Simulation summary

We ran r²SCAN+U, Reuss's bound at 300 K on NiMnF6 (R-3, No. 148) and found that its bulk modulus at 300 K (Reuss average, r2SCAN+U) is 30.4 GPa.

We ran r²SCAN+U, Reuss's bound at 300 K on SrBi3Fe3TiO12 (R3, No. 146) and found that its bulk modulus at 300 K (Reuss average, r2SCAN+U) is 105.0 GPa.